Calculated properties

r2SCAN run on SrScPt2Ga2 (P-3m1, No. 164) finished: shear modulus of elasticity = 31.0 GPa, Young's modulus = 83.3 GPa, Poisson's ratio (μ) = 0.34, theoretical density = 8.88 g/cm³, hydrostatic bulk modulus = 81.9 GPa, universal elastic anisotropy index = 0.68
r²SCAN+rVV10 run on YAg3Sc2Te6 (C2/m, No. 12) finished: shear modulus of elasticity = 18.4 GPa, Young's modulus = 49.9 GPa, Poisson's ratio (μ) = 0.35, theoretical density = 6.45 g/cm³, hydrostatic bulk modulus = 57.0 GPa, universal elastic anisotropy index = 1.1
r2SCAN run on ScRh5Ga4 (P4/mmm, No. 123) finished: shear modulus of elasticity = 63.7 GPa, Young's modulus = 172 GPa, Poisson's ratio (μ) = 0.35, theoretical density = 9.88 g/cm³, hydrostatic bulk modulus = 195 GPa, universal elastic anisotropy index = 0.41
r2SCAN run on Ti3Ni2In3 (P-62m, No. 189) finished: shear modulus of elasticity = 63.4 GPa, Young's modulus = 162 GPa, Poisson's ratio (μ) = 0.28, theoretical density = 7.52 g/cm³, hydrostatic bulk modulus = 123 GPa, universal elastic anisotropy index = 0.09
r2SCAN run on LaZn2GeN (Cmcm, No. 63) finished: shear modulus of elasticity = 48.5 GPa, Young's modulus = 126 GPa, Poisson's ratio (μ) = 0.29, theoretical density = 7.03 g/cm³, hydrostatic bulk modulus = 101 GPa, universal elastic anisotropy index = 0.46
r2SCAN run on ErIrSn (P-62m, No. 189) finished: shear modulus of elasticity = 47.4 GPa, Young's modulus = 127 GPa, Poisson's ratio (μ) = 0.34, theoretical density = 12.9 g/cm³, hydrostatic bulk modulus = 132 GPa, universal elastic anisotropy index = 1.0
r2SCAN run on AgZnCr4Se8 (F-43m, No. 216) finished: shear modulus of elasticity = 21.6 GPa, Young's modulus = 59.2 GPa, Poisson's ratio (μ) = 0.37, theoretical density = 5.64 g/cm³, hydrostatic bulk modulus = 74.6 GPa, universal elastic anisotropy index = 0.09
r2SCAN run on BaNiSn6 (R-3m, No. 166) finished: shear modulus of elasticity = 22.2 GPa, Young's modulus = 58.7 GPa, Poisson's ratio (μ) = 0.32, theoretical density = 6.67 g/cm³, hydrostatic bulk modulus = 54.2 GPa, universal elastic anisotropy index = 3.4
r2SCAN run on Ca3IrO6 (R-3, No. 148) finished: shear modulus of elasticity = 47.5 GPa, Young's modulus = 125 GPa, Poisson's ratio (μ) = 0.32, theoretical density = 4.91 g/cm³, hydrostatic bulk modulus = 115 GPa, universal elastic anisotropy index = 0.24
r2SCAN run on TiRhPdAu (Pmmm, No. 47) finished: shear modulus of elasticity = 98.2 GPa, Young's modulus = 255 GPa, Poisson's ratio (μ) = 0.30, theoretical density = 12.5 g/cm³, hydrostatic bulk modulus = 209 GPa, universal elastic anisotropy index = 0.48
r²SCAN+U run on Bi17W3O34 (P1, No. 1) finished: shear modulus of elasticity = 28.4 GPa, Young's modulus = 71.7 GPa, Poisson's ratio (μ) = 0.26, theoretical density = 8.83 g/cm³, hydrostatic bulk modulus = 49.2 GPa, universal elastic anisotropy index = 0.47
r2SCAN run on Y3NbO7 (C2221) finished: shear modulus of elasticity = 83.0 GPa, Young's modulus = 209 GPa, Poisson's ratio (μ) = 0.26, theoretical density = 5.35 g/cm³, hydrostatic bulk modulus = 141 GPa, universal elastic anisotropy index = 0.35; vs experiment: Y3NbO7 (Fm-3m): Young's modulus = 236 GPa